Simulation summary

At the r2SCAN with a full core hole level, the mean spectrum of 8 random O atoms in amorphous InGaZnO4 of low density (5.53 g/cm³) (defect-free, quenched sample 2, 1 eV broadening, energy scale calibrated to ZnO's measured peak) (remark: not checked against measurements; a learned potential made the glass) shows an O K-edge XAS peak cross-section (1st of 2 peaks) of 0.93 Mb and an O K-edge absorption cross section at the 2nd of 2 peaks of 0.40 Mb. At the r2SCAN with a full core hole level, an O atom (neighbours Zn at 1.94 Å (which has 4 O), Zn at 1.97 Å (4 O), In at 2.13 Å (6 O); 2.43 Å from the defect) at an O vacancy (charge +2; the missing O was bonded to 4 In; nearest metals In at 2.1 Å, In at 2.3 Å, In at 2.3 Å, In at 2.6 Å and Zn at 3.0 Å) in non-crystalline In-Zn oxide of metal composition In:Zn = 1:1 (broadened by 1 eV, energy scale aligned to the experimental peak of ZnO) (remark: not checked against measurements; a learned potential made the glass) shows an O K-edge XAS peak cross-section (1st of 3 peaks) of 0.73 Mb, an O K-edge absorption cross section at the 2nd of 3 peaks of 0.70 Mb and an absolute height of the 3rd of 3 oxygen K-edge absorption peaks of 0.87 Mb. At the r2SCAN with half a core hole level, an O atom (neighbours Zn at 1.90 Å (which has 4 O), Zn at 1.95 Å (4 O), Zn at 2.03 Å (4 O), Zn at 2.07 Å (4 O)) in amorphous InGaZnO_x (In/Ga/Zn molar ratio 1/1/4) (undefected host, quenched structure no. 2, broadening width 1 eV, energies corrected to reproduce the experimental peak in ZnO) (remark: not checked against measurements; a learned potential made the glass) shows an O K-edge XAS peak cross-section (1st of 4 peaks) of 1.01 Mb, an O K-edge absorption cross section at the 2nd of 4 peaks of 1.04 Mb, an absolute height of the 3rd of 4 oxygen K-edge absorption peaks of 0.64 Mb and an O K-edge absorption cross section at the 4th of 4 peaks of 0.69 Mb. At the r2SCAN with half a core hole level, an O atom (neighbours Ga at 1.85 Å (which has 4 O), Ga at 1.85 Å (4 O), In at 2.21 Å (6 O)) in amorphous In-Ga-Zn oxide (In:Ga:Zn = 4:2:3) (defect-free, quenched sample 2, 1 eV broadening, energy scale calibrated to ZnO's measured peak) (remark: not checked against measurements; a learned potential made the glass) shows an O K-edge XAS peak cross-section (1st of 3 peaks) of 1.01 Mb, an O K-edge absorption cross section at the 2nd of 3 peaks of 1.28 Mb and an absolute height of the 3rd of 3 oxygen K-edge absorption peaks of 0.42 Mb. At the LAK with a full core hole on r2SCAN geometries level, an O atom (neighbours In at 2.09 Å (which has 5 O), In at 2.11 Å (5 O), In at 2.15 Å (5 O); 1.93 Å from the defect) at an O vacancy (charge +2; the missing O was bonded to 4 In; nearest metals In at 2.1 Å, In at 2.4 Å, In at 2.5 Å, In at 2.6 Å and Zn at 3.7 Å) in amorphous InGaZnO_x (In/Ga/Zn molar ratio 5/1/3) (broadened by 1 eV, energy scale aligned to the experimental peak of ZnO) (remark: not checked against measurements; a learned potential made the glass) shows an O K-edge XAS peak cross-section (1st of 3 peaks) of 0.91 Mb, an O K-edge absorption cross section at the 2nd of 3 peaks of 0.67 Mb and an absolute height of the 3rd of 3 oxygen K-edge absorption peaks of 0.50 Mb. At the r2SCAN with half a core hole level, an O atom (of a hydroxyl; neighbours In at 2.08 Å (which has 5 O), In at 2.13 Å (6 O); H at 0.970 Å; 0.97 Å from the defect) at interstitial H (charge +1; as a hydroxyl; nearest metals In at 2.5 Å, In at 2.7 Å, Ga at 2.7 Å, In at 2.8 Å and In at 2.9 Å) in amorphous In-Ga-Zn oxide (In:Ga:Zn = 10:1:1) (1 eV broadening, energy scale calibrated to ZnO's measured peak) (remark: not checked against measurements; a learned potential made the glass; includes a lasting rearrangement of the glass) shows an O K-edge XAS peak cross-section (1st of 3 peaks) of 0.89 Mb, an O K-edge absorption cross section at the 2nd of 3 peaks of 1.19 Mb and an absolute height of the 3rd of 3 oxygen K-edge absorption peaks of 0.64 Mb. According to r2SCAN with a full core hole, an O atom (neighbours Ga at 1.87 Å (which has 4 O), Zn at 1.99 Å (3 O), Zn at 2.14 Å (4 O), In at 2.17 Å (6 O)) in amorphous InGaZnO_x (In/Ga/Zn molar ratio 1/1/2) (undefected host, quenched structure no. 2, broadening width 1 eV, energies corrected to reproduce the experimental peak in ZnO) (remark: not checked against measurements; a learned potential made the glass) has an O K-edge XAS peak cross-section (1st of 2 peaks) of 1.15 Mb and an O K-edge absorption cross section at the 2nd of 2 peaks of 1.07 Mb. According to r2SCAN with half a core hole, an O atom (neighbours Zn at 1.96 Å (which has 4 O), Zn at 2.01 Å (4 O), Zn at 2.03 Å (4 O), Zn at 2.05 Å (4 O)) in amorphous In-Ga-Zn oxide (In:Ga:Zn = 3:1:1) (defect-free, quenched sample 4, 1 eV broadening, energy scale calibrated to ZnO's measured peak) (remark: not checked against measurements; a learned potential made the glass) has an O K-edge XAS peak cross-section (1st of 2 peaks) of 1.49 Mb and an O K-edge absorption cross section at the 2nd of 2 peaks of 0.49 Mb. At the r2SCAN with half a core hole level, the mean spectrum of 8 random O atoms in am-In2O3 (undefected host, quenched structure no. 4, broadening width 1 eV, energies corrected to reproduce the experimental peak in ZnO) (remark: not checked against measurements; a learned potential made the glass) shows an O K-edge XAS peak cross-section (1st of 2 peaks) of 1.15 Mb and an O K-edge absorption cross section at the 2nd of 2 peaks of 0.95 Mb. At the LAK with a full core hole on r2SCAN geometries level, an O atom (neighbours In at 2.16 Å (which has 5 O), In at 2.16 Å (5 O), Ga at 2.17 Å (5 O), In at 2.24 Å (6 O)) in amorphous InGaZnO_x (In/Ga/Zn molar ratio 3/1/2) (undefected host, quenched structure no. 4, broadening width 1 eV, energies corrected to reproduce the experimental peak in ZnO) (remark: not checked against measurements; a learned potential made the glass) shows an O K-edge XAS peak cross-section (1st of 3 peaks) of 0.71 Mb, an O K-edge absorption cross section at the 2nd of 3 peaks of 0.53 Mb and an absolute height of the 3rd of 3 oxygen K-edge absorption peaks of 1.00 Mb. According to r2SCAN with half a core hole, an O atom (neighbours Ga at 1.88 Å (which has 4 O), In at 2.08 Å (4 O), In at 2.15 Å (6 O), In at 2.40 Å (6 O)) in amorphous InGaZnO_x (In/Ga/Zn molar ratio 2/2/1) (undefected host, quenched structure no. 3, broadening width 1 eV, energies corrected to reproduce the experimental peak in ZnO) (remark: not checked against measurements; a learned potential made the glass) has an O K-edge XAS peak cross-section (1st of 2 peaks) of 0.90 Mb and an O K-edge absorption cross section at the 2nd of 2 peaks of 1.45 Mb. At the r2SCAN with half a core hole level, an O atom (neighbours Ga at 1.86 Å (which has 4 O), Zn at 2.03 Å (4 O), Zn at 2.07 Å (4 O), In at 2.30 Å (4 O); 2.62 Å from the defect) at an O vacancy (charge 0; the missing O was bonded to 1 In, 1 Ga and 2 Zn; nearest metals Ga at 1.6 Å, In at 1.7 Å, Zn at 2.4 Å, Zn at 2.5 Å and Zn at 3.5 Å) in amorphous InGaZnO_x (In/Ga/Zn molar ratio 4/1/1) (broadened by 1 eV, energy scale aligned to the experimental peak of ZnO) (remark: not checked against measurements; a learned potential made the glass) shows an O K-edge peak absorption cross section (single peak) of 1.21 Mb. According to LAK with a full core hole on r2SCAN geometries, an O atom (neighbours Ga at 1.82 Å (which has 4 O), Zn at 1.88 Å (4 O), In at 2.13 Å (6 O)) in amorphous InGaZnO_x (In/Ga/Zn molar ratio 2/1/2) (undefected host, quenched structure no. 2, broadening width 1 eV, energies corrected to reproduce the experimental peak in ZnO) (remark: not checked against measurements; a learned potential made the glass) has an O K-edge XAS peak cross-section (1st of 2 peaks) of 1.10 Mb and an O K-edge absorption cross section at the 2nd of 2 peaks of 0.99 Mb. At the LAK with a full core hole on r2SCAN geometries level, an O atom (neighbours Ga at 1.80 Å (which has 4 O), Ga at 1.83 Å (4 O), Ga at 2.34 Å (5 O); 2.99 Å from the defect) at an O vacancy (charge +2; the missing O was bonded to 1 Ga and 2 Zn; nearest metals Zn at 2.4 Å, Zn at 2.6 Å, Ga at 2.8 Å, Ga at 3.4 Å and Ga at 3.4 Å) in amorphous In-Ga-Zn oxide (In:Ga:Zn = 1:3:2) (1 eV broadening, energy scale calibrated to ZnO's measured peak) (remark: not checked against measurements; a learned potential made the glass) shows an O K-edge XAS peak cross-section (1st of 5 peaks) of 0.86 Mb, an O K-edge absorption cross section at the 2nd of 5 peaks of 0.81 Mb, an absolute height of the 3rd of 5 oxygen K-edge absorption peaks of 0.69 Mb, an O K-edge absorption cross section at the 4th of 5 peaks of 0.41 Mb and an O K-edge absorption cross section at the 5th of 5 peaks of 0.44 Mb. At the LAK with a full core hole on r2SCAN geometries level, an O atom (neighbours Ga at 1.88 Å (which has 5 O), Ga at 1.89 Å (4 O), In at 2.17 Å (5 O)) in non-crystalline In-Ga oxide of metal composition In:Ga = 1:1 (undefected host, quenched structure no. 1, broadening width 1 eV, energies corrected to reproduce the experimental peak in ZnO) (remark: not checked against measurements; a learned potential made the glass) shows an O K-edge XAS peak cross-section (1st of 3 peaks) of 1.12 Mb, an O K-edge absorption cross section at the 2nd of 3 peaks of 0.74 Mb and an absolute height of the 3rd of 3 oxygen K-edge absorption peaks of 0.47 Mb. At the LAK with a full core hole on r2SCAN geometries level, an O atom (neighbours Zn at 1.92 Å (which has 4 O), Zn at 1.98 Å (4 O), In at 2.03 Å (5 O)) in amorphous InGaZnO_x (In/Ga/Zn molar ratio 1/3/6) (quenched sample #4, defects: none, rearranged to lower energy, broadening: 1 eV, energy calibration: measured ZnO peak) (remark: not checked against measurements; a learned potential made the glass) shows an O K-edge XAS peak cross-section (1st of 4 peaks) of 0.77 Mb, an O K-edge absorption cross section at the 2nd of 4 peaks of 0.87 Mb, an absolute height of the 3rd of 4 oxygen K-edge absorption peaks of 0.42 Mb and an O K-edge absorption cross section at the 4th of 4 peaks of 0.41 Mb. According to r2SCAN with a full core hole, an O atom (neighbours Ga at 1.91 Å (which has 5 O), Zn at 2.00 Å (4 O), In at 2.08 Å (5 O), Zn at 2.27 Å (5 O)) in amorphous InGaZnO_x (In/Ga/Zn molar ratio 1/2/1) (undefected host, quenched structure no. 3, broadening width 1 eV, energies corrected to reproduce the experimental peak in ZnO) (remark: not checked against measurements; a learned potential made the glass) has an O K-edge peak absorption cross section (single peak) of 1.30 Mb. At the r2SCAN with a full core hole level, an O atom (neighbours Ga at 1.86 Å (which has 4 O), Ga at 1.89 Å (5 O), Ga at 1.94 Å (5 O)) in am-Ga2O3 (undefected host, quenched structure no. 1, broadening width 1 eV, energies corrected to reproduce the experimental peak in ZnO) (remark: not checked against measurements; a learned potential made the glass) shows an O K-edge XAS peak cross-section (1st of 3 peaks) of 1.38 Mb, an O K-edge absorption cross section at the 2nd of 3 peaks of 1.15 Mb and an absolute height of the 3rd of 3 oxygen K-edge absorption peaks of 0.48 Mb.